First-principles data

CCCHCHC(C)CC_ads on ruthenium (10-15) by rev-vdW-DF2 -> net Bader charge of the adsorbate -1.93 e, ΔΦ (after minus before adsorption) at one adsorbate per 1.35 nm² -0.22 eV, largest harmonic frequency of the adsorbed species 3066 cm-1
copper dialuminide (I4/mcm), aluminum-on-copper-site plus copper monovacancy pair by RPBE (remark: the same calculation in r2SCAN missed its lab check on diffusion in compounds) -> defect formation energy (effective), E_f^eff, for the on-stoichiometry crystal at 300 °C 1.30 eV
bare Pt(111) surface, one impact of a neutral 4 eV Xe atom, angle to normal: 45°, impact parameters: 1.31 Å and 1.61 Å (two top-layer Pt atoms), slab temperature: 0 K, depth origin: topmost host atom, positive downward by r²SCAN molecular dynamics (remark: one trajectory, not a mean) -> distance from the impinging particle to its closest neighbor after 1.3 fs of simulation time 4.46 Å, distance from the impinging particle to its closest neighbor after 27.2 fs of simulation time 3.92 Å, distance from the impinging particle to its closest neighbor after 53.6 fs of simulation time 3.40 Å, distance from the impinging particle to its closest neighbor after 80.1 fs of simulation time 2.93 Å, distance from the impinging particle to its closest neighbor after 107.4 fs of simulation time 2.57 Å, distance from the impinging particle to its closest neighbor after 137 fs of simulation time 2.49 Å
HF-induced splitting of Si(OSiH₃)F₂-OSiH₃ (SiO₂ model cluster) at its Si–O bond under aqueous conditions, plus 6 explicit H2O, etchant conc. 1 M, proceeding associatively by LC-ωPBE-D3(BJ)/SMD//B3LYP-D4 (remark: this method missed its lab check) -> Gibbs free energy of the third intermediate (adduct) relative to the separated reactants at 25 °C 29.7 kJ/mol, ΔG‡ of TS4 (Si–O bond scission) measured from the separated reactants at 25 °C 44.6 kJ/mol, ΔGPC relative to isolated reactants (T = 25 °C) 28.0 kJ/mol
α-cristobalite SiO₂(101) surface with a single-silanol density of 4.9 nm⁻², reaction O-HfCl3* + H2O2 → O-HfCl2(OOH)* + HCl (co-reactant's ligand exchange; following O-H* + HfCl4 → O-HfCl3* + HCl; the grafted Hf is bonded to one O and one OH of the surface), A = 1.63 nm² per surface cell by HSE06-D3(BJ)//r²SCAN+rVV10 (remark: r2SCAN+rVV10 missed its lab check on barriers) -> activation energy from the adsorbed state 0.85 eV, TS energy vs. separated reactants 0.01 eV, energy barrier of the reverse surface reaction, from adsorbed products 0.06 eV, Ea,overall incl. desorption (largest energy increase from any state to a later one) 1.01 eV
RP-phase Ca₄Hf₃O₁₀, stress-free, space group P21/c, the ideal Ruddlesden-Popper cell's axes a ≤ b, single domain at 0 K and fixed strain by DFT (PBEsol) (remark: the Ruddlesden-Popper cell can't hold tilts that may lower it) -> lowest principal value of the static dielectric constant κ 20.7, middle eigenvalue of the static dielectric tensor 23.7, static dielectric constant κ along the highest-permittivity principal axis 24.6
silicon (Fd-3m), Pb_Si at the (111) CTB, charge q = 0, vs. the same site in the bulk crystal by HSE06 on r²SCAN geometries (VASP) (remark: not checked against measurements) -> site energy at 1.2 Å from the fault center (hexagonal stacking) -0.070 eV, site energy ΔE in a cubic (ABC) stacking environment, 2.0 Å from the central plane of the planar defect -0.012 eV
C-decorated asymmetric Σ75 (3 -4 0)/(2 -11 10) GB (52.2°) in fcc Cu, lowest arrangement found, 4.17 solute atoms per nm² by DFT (PBEsol) (remark: not checked against measurements; the solute changed the boundary's structure; a lower structure may exist) -> average segregation energy per solute atom, referenced to the solute's most stable site in bulk Cu (negative = bound) -1.26 eV
interstitial O in non-crystalline Ga₂O₃, at a site where it rests at charge 0 as a peroxide ion, with O bonded to Ga at 1.93 Å, Ga at 1.95 Å, and O bonded to Ga at 1.93 Å by r2SCAN meta-GGA (remark: a learned potential made the glass; not checked against measurements, and a related check on crystals missed; one site in one model) -> transition level ε(0/2-) measured from the VBM 1.47 eV
gallium antimonide (F-43m), three-layer (111) twin lamella, for the pair of interfaces, repeat distance 53 Å by r2SCAN meta-GGA (remark: not checked against measurements; a shift away from the gap comes only from the repetition) -> calculated bandgap narrowing 0.007 eV, valence band edge shift with respect to the perfect crystal 0.020 eV, ΔEc relative to the perfect crystal (positive = higher in energy) 0.013 eV
Pt₂Al₃ (P-3m1), r2SCAN-optimized geometry by PBEsol + Boltzmann transport with a constant relaxation time (remark: the same calculation in r2SCAN missed its lab check on Hall coefficients for a constant mean free path) -> ordinary low-field Hall coefficient RH for B ∥ a at 295 K (negative for electrons) 4.56 ×10⁻¹⁰ m³/C, ordinary weak-field Hall coefficient at 295 K with the field along the c axis (negative for electron-like carriers) 4.77 ×10⁻¹⁰ m³/C, ordinary ⟨RH⟩ (295 K, B → 0, orientation average) 4.63 ×10⁻¹⁰ m³/C
bare NiAl(110), Cl atom (bonded to Ni and 2 Al of the surface) of reacted PCl3 (split into P (on Al and Ni) and 3 × Cl (on Al and Ni)), coverage 1.08 per nm² by r²SCAN ΔSCF on r²SCAN+rVV10 geometries (remark: not checked against measurements; other products may be lower) -> Cl 2p3/2 XPS chemical shift referenced to Cl bonded to P in the free PCl₃ molecule after addition of the adsorbate-free surface's work function -2.72 eV, Cl 2p3/2 CLS in the initial-state approximation, relative to Cl bonded to P in gas-phase PCl₃, after addition of the adsorbate-free slab's work function 0.14 eV, final-state component ΔE_final of the Cl 2p3/2 shift from Cl bonded to P in PCl₃ gas, after addition of the work function of the surface without adsorbate -2.86 eV
H diffusion into the Ni/Si-terminated NiSi(010) surface, axes b < a < c, 1.7 H atoms/nm², from its most stable site on the surface to that up to 2.15 Å deep, no tunneling by RPBE + harmonic transition-state theory on rescaled rev-vdW-DF2 geometries and vibrations (remark: not checked against measurements) -> log10 of the rate coefficient in 1/s at 200 °C -1.2, log10 of the rate coefficient in 1/s at 300 °C 1.3, log10 of the rate coefficient in 1/s at 400 °C 3.0
A-lanthanum(III) oxide, Ru dopant on a La site (Ru(La)) by DD-RSH-CAM -> shortest Ru–O bond length, q = +5 1.85 Å, off-center distance of the Ru dopant, charge state +5 0.57 Å, shortest Ru–O bond length, q = +2 1.99 Å, off-center distance of the Ru dopant, charge state +2 0.26 Å, shortest Ru–O bond length, q = 0 1.93 Å, off-center distance of the Ru dopant, charge state 0 0.99 Å
amorphous HfO2 with 6.7 OH per nm², Hf atom (bonded to 3 N and 5 C, and to O of the surface) of intact adsorbed HfCp(NMe2)3, coverage 0.84 per nm² by PBEsol ΔSCF on r²SCAN+rVV10 geometries (remark: its lab check passed, but had no case like this; one small patch, and a learned potential made the glass; its calibration, in a metal, may not carry over; at best metastable, as a reacted form is lower; a bond of the surface opens; less sure for a transition metal in a compound) -> Hf 4f7/2 BE (vs. E_vac of the adsorbate-free surface, one-point calibration to experiment) 20.25 eV
rock-salt Al₀.₆₇Sc₀.₃₃N doped with 8.33 at.% Y (cation basis), zero stress, one Al₂₈Sc₁₆Y₄N₄₈ special quasirandom structure (SQS) by HSE06 on r²SCAN+rVV10 geometries (remark: not checked against measurements) -> E_VBM − E_VBM(wurtzite), aligned at the anions 1.07 eV, LUMO level relative to the wurtzite phase's LUMO, aligned at the anions -1.13 eV